With r²SCAN, we obtain for barium lanthanum iridium germanide (BaLaIr4Ge4) (P4/mmm, tetragonal) a plasma frequency of 3.23 eV, a root-mean-square Fermi velocity of 3.81 ×10⁵ m/s, a ρλ of 20.8 ×10⁻¹⁶ Ω m², a smallest intraband plasma frequency of 2.76 eV, a max. plasma freq. of 4.01 eV and a resistivity–mean free path product along the best axis of 14.6 ×10⁻¹⁶ Ω m². Calculations on the Ca-Pt-Al compound CaPt2Al3 (C2/m, monoclinic) with r²SCAN yield a plasma frequency of 3.93 eV, a root-mean-square Fermi velocity of 5.30 ×10⁵ m/s, a ρλ of 18.4 ×10⁻¹⁶ Ω m², a smallest intraband plasma frequency of 2.99 eV, a max. plasma freq. of 4.98 eV and a resistivity–mean free path product along the best axis of 12.2 ×10⁻¹⁶ Ω m². Calculations on the Au-Al compound AuAl (P21/m, monoclinic) with r²SCAN yield a plasma frequency of 6.28 eV, a root-mean-square Fermi velocity of 11.1 ×10⁵ m/s, a ρλ of 14.4 ×10⁻¹⁶ Ω m², a smallest intraband plasma frequency of 5.18 eV, a max. plasma freq. of 7.51 eV and a resistivity–mean free path product along the best axis of 10.7 ×10⁻¹⁶ Ω m². With r²SCAN, we obtain for the Ag-Au-Zn compound Ag5AuZn2 (Pbam, orthorhombic) a plasma frequency of 6.95 eV, a root-mean-square Fermi velocity of 10.9 ×10⁵ m/s, a ρλ of 11.6 ×10⁻¹⁶ Ω m², a smallest intraband plasma frequency of 6.80 eV, a max. plasma freq. of 7.13 eV and a resistivity–mean free path product along the best axis of 11.2 ×10⁻¹⁶ Ω m². Calculations on the La-Au-Al compound La3AuAl3 (C2/m, monoclinic) with r²SCAN yield a plasma frequency of 1.94 eV, a root-mean-square Fermi velocity of 2.37 ×10⁵ m/s, a ρλ of 34.1 ×10⁻¹⁶ Ω m², a smallest intraband plasma frequency of 1.68 eV, a max. plasma freq. of 2.13 eV and a resistivity–mean free path product along the best axis of 27.9 ×10⁻¹⁶ Ω m². Calculations on the Y-Pd-Sn compound YPd4Sn12 (Im-3, cubic) with r²SCAN yield a plasma frequency of 3.27 eV, a root-mean-square Fermi velocity of 5.13 ×10⁵ m/s and a ρλ of 25.2 ×10⁻¹⁶ Ω m². Calculations on the Hf-Ni-Pd-Al compound Hf3NiPd2Al3 (P-62m, hexagonal) with r²SCAN yield a plasma frequency of 3.07 eV, a root-mean-square Fermi velocity of 5.03 ×10⁵ m/s, a ρλ of 26.7 ×10⁻¹⁶ Ω m², a smallest intraband plasma frequency of 1.06 eV, a max. plasma freq. of 5.11 eV and a resistivity–mean free path product along the best axis of 9.72 ×10⁻¹⁶ Ω m². With r²SCAN+rVV10, we obtain for Cs3U3SnS8 (R-3m) a plasma frequency of 1.20 eV, a root-mean-square Fermi velocity of 2.48 ×10⁵ m/s, a ρλ of 88.1 ×10⁻¹⁶ Ω m², a smallest intraband plasma frequency of 0.02 eV, a max. plasma freq. of 1.47 eV and a resistivity–mean free path product along the best axis of 58.7 ×10⁻¹⁶ Ω m². Calculations on the Sc-Ag-Au compound ScAg2Au (Pmmn, orthorhombic) with r²SCAN yield a plasma frequency of 4.17 eV, a root-mean-square Fermi velocity of 5.52 ×10⁵ m/s, a ρλ of 17.4 ×10⁻¹⁶ Ω m², a smallest intraband plasma frequency of 3.50 eV, a max. plasma freq. of 4.50 eV and a resistivity–mean free path product along the best axis of 15.2 ×10⁻¹⁶ Ω m². With r²SCAN, we obtain for barium gallium antimonide (Ba5Ga5Sb) (P-6m2, hexagonal) a plasma frequency of 1.33 eV, a root-mean-square Fermi velocity of 3.12 ×10⁵ m/s, a ρλ of 90.3 ×10⁻¹⁶ Ω m², a smallest intraband plasma frequency of 1.19 eV, a max. plasma freq. of 1.40 eV and a resistivity–mean free path product along the best axis of 85.4 ×10⁻¹⁶ Ω m². Calculations on the Ga-Al compound Ga3Al4 (Immm, orthorhombic) with r²SCAN yield a plasma frequency of 11.46 eV, a root-mean-square Fermi velocity of 15.0 ×10⁵ m/s, a ρλ of 5.88 ×10⁻¹⁶ Ω m², a smallest intraband plasma frequency of 11.35 eV, a max. plasma freq. of 11.52 eV and a resistivity–mean free path product along the best axis of 5.72 ×10⁻¹⁶ Ω m². With r²SCAN, we obtain for the Sc-Ru-Ag compound Sc2RuAg (Fm-3m, cubic) a plasma frequency of 5.31 eV, a root-mean-square Fermi velocity of 5.81 ×10⁵ m/s and a ρλ of 10.4 ×10⁻¹⁶ Ω m².